DFT results

hexagonal K3Nb3O12B2 [P-62m, No. 189] was studied in r²SCAN, where its electrons per atom (filled shells, K 3p) equals 6.0, its band centre from the valence band top (filled shells, K 3p) equals -11.38 eV, its electrons per atom (filled shells, Nb 4d) equals 2.5, its band centre from the valence band top (filled shells, Nb 4d) equals -3.66 eV, its electrons per atom (filled shells, B 2p) equals 1.1 and its band centre from the valence band top (filled shells, B 2p) equals -4.33 eV.

Within r²SCAN, Y2Pt3AgSi4 [P-4m2] is found to have a mean Bader charge (Y) of 1.80 e, a mean Bader charge (Pt) of -2.08 e, a mean Bader charge (Ag) of -0.41 e and a mean Bader charge (Si) of 0.76 e.